With PBEsol, we obtain for Si2N2O (disilicon dinitride oxide) [Cmc21, no. 36] (+1% biaxial strain in the (001) plane) a longest distance from O to its first shell of neighbours of 1.639 Å and a strain normal to the (001) plane of -0.309 %.
Calculations on CdCu2O4Sn [C2/m, no. 12] (-2% biaxial strain in the (001) plane) with PBEsol yield a longest distance from O to its first shell of neighbours of 2.254 Å and a strain normal to the (001) plane of 2.221 %.
With rev-vdW-DF2, we obtain for WMoO6 [P21/m] (-1.5% biaxial strain in the (001) plane) a longest distance from O to its first shell of neighbours of 1.969 Å and a strain normal to the (001) plane of 2.549 %.
Calculations on O8SiSn3 [P2, no. 3] (+3% uniaxial strain along [100]) with PBEsol yield a longest distance from O to its first shell of neighbours of 2.096 Å and a mean transverse strain of -1.009 %.
Calculations on GeO6Si2 [C222, no. 21] (+1.5% uniaxial strain along [010]) with PBE yield a longest distance from O to its first shell of neighbours of 1.761 Å and a mean transverse strain of -0.488 %.
With PBEsol, we obtain for W3MoO12 [Pmm2] (-0.75% biaxial strain in the (100) plane) a longest distance from O to its first shell of neighbours of 1.899 Å and a strain normal to the (100) plane of 0.643 %.
Calculations on Cs2Li2O4Si [P-1, no. 2] (-2.4% biaxial strain in the (100) plane) with PBE yield a longest distance from O to its first shell of neighbours of 1.687 Å and a strain normal to the (100) plane of 1.556 %.
Calculations on Hf3O8Zr [Amm2, no. 38] (+1.5% biaxial strain in the (001) plane) with PBE yield a longest distance from O to its first shell of neighbours of 2.093 Å and a strain normal to the (001) plane of -0.556 %.
With PBEsol, we obtain for BiO6Sr2Ta [Pmm2, no. 25] (at 4 GPa) a longest distance from O to its first shell of neighbours of 2.356 Å and a change in volume of -5.710 %.
Calculations on perovskite lanthanum scandate (+1.5% uniaxial strain along [100]) with PBEsol yield a longest distance from O to its first shell of neighbours of 2.505 Å and a mean transverse strain of -0.435 %.
Calculations on Co5F5NaO3 [Cm, no. 8] (+3% uniaxial strain along [010]) with PBE (remark: not the ground state) yield a longest distance from O to its first shell of neighbours of 2.066 Å and a mean transverse strain of -0.767 %.
With PBE, we obtain for O6PbSrZr2 [Pmm2, no. 25] (+0.8% biaxial strain in the (010) plane) a longest distance from O to its first shell of neighbours of 2.128 Å and a strain normal to the (010) plane of -0.522 %.
Calculations on alpha-sodium metavanadate [C2/c, no. 15] (+0.5% biaxial strain in the (100) plane) with PBEsol yield a longest distance from O to its first shell of neighbours of 1.802 Å and a strain normal to the (100) plane of -0.493 %.
Calculations on Ge3O8Ti [C2/m, no. 12] (+1% biaxial strain in the (010) plane) with r2SCAN yield a longest distance from O to its first shell of neighbours of 1.996 Å and a strain normal to the (010) plane of -0.621 %.
With PBEsol, we obtain for Ge3O8Si [C2/m, no. 12] (+0.75% uniaxial strain along [100]) a longest distance from O to its first shell of neighbours of 1.929 Å and a mean transverse strain of -0.239 %.
Calculations on PtHgO2 [P21/c] (-1% uniaxial strain along [010]) with PBEsol yield a longest distance from O to its first shell of neighbours of 2.142 Å and a mean transverse strain of 0.401 %.
With PBEsol, we obtain for γ-Y2Si2O7 [P21/c] (-0.75% biaxial strain in the (001) plane) a longest distance from O to its first shell of neighbours of 1.644 Å and a strain normal to the (001) plane of 0.784 %.
Calculations on AsGa3O12P2 [C2, no. 5] (-1.6% biaxial strain in the (001) plane) with r2SCAN yield a longest distance from O to its first shell of neighbours of 1.842 Å and a strain normal to the (001) plane of 0.814 %.
Calculations on KCoO2 [Cmme] (+1% biaxial strain in the (001) plane) with LDA yield a longest distance from O to its first shell of neighbours of 1.983 Å and a strain normal to the (001) plane of -0.836 %.
With LDA, we obtain for Mo2TaNbO8 [Cmm2] (-4.5% biaxial strain in the (001) plane) a longest distance from O to its first shell of neighbours of 2.102 Å and a strain normal to the (001) plane of 6.388 %.
Calculations on ZnSnO3 [C2/m] (+4.5% uniaxial strain along [001]) with PBE yield a longest distance from O to its first shell of neighbours of 2.231 Å and a mean transverse strain of -1.322 %.
With PBEsol, we obtain for GaNbO4 [C2/m] (+1.5% biaxial strain in the (010) plane) a longest distance from O to its first shell of neighbours of 2.213 Å and a strain normal to the (010) plane of -1.205 %.
Calculations on CdMg2O6Zn3 [Pmmm, no. 47] (-1.6% biaxial strain in the (001) plane) with r2SCAN yield a longest distance from O to its first shell of neighbours of 2.303 Å and a strain normal to the (001) plane of 1.229 %.
With PBEsol, we obtain for BaO6SrTiZr [Pmm2, no. 25] (-0.8% uniaxial strain along [001]) a longest distance from O to its first shell of neighbours of 2.085 Å and a mean transverse strain of 0.221 %.
With r2SCAN, we obtain for O6Pb2SnZr [Amm2, no. 38] (-2% biaxial strain in the (100) plane) a longest distance from O to its first shell of neighbours of 2.120 Å and a strain normal to the (100) plane of 1.290 %.
With r2SCAN, we obtain for HfO8Ti2V [Pm, no. 6] (+0.8% uniaxial strain along [100]) a longest distance from O to its first shell of neighbours of 2.111 Å and a mean transverse strain of -0.279 %.
Calculations on Ca2TiSnO6 [Pmm2] (at 16 GPa) with PBEsol yield a longest distance from O to its first shell of neighbours of 1.985 Å and a change in volume of -9.270 %.
Calculations on MgO2Zn [Cm, no. 8] (-2% biaxial strain in the (001) plane) with PBEsol yield a longest distance from O to its first shell of neighbours of 1.979 Å and a strain normal to the (001) plane of 2.079 %.
Calculations on N2OTiZr [Cc, no. 9] (-3% biaxial strain in the (001) plane) with PBE yield a longest distance from O to its first shell of neighbours of 2.203 Å and a strain normal to the (001) plane of 3.190 %.
Calculations on NbO2 [C2/m] (-3% uniaxial strain along [001]) with PBE yield a longest distance from O to its first shell of neighbours of 2.140 Å and a mean transverse strain of 0.860 %.
With PBEsol, we obtain for LaO6Pb2Ta [C2/m, no. 12] (+3% biaxial strain in the (001) plane) a longest distance from O to its first shell of neighbours of 2.019 Å and a strain normal to the (001) plane of -4.498 %.
With r2SCAN, we obtain for GeO8Si2Sn [P1, no. 1] (+0.75% uniaxial strain along [001]) a longest distance from O to its first shell of neighbours of 1.955 Å.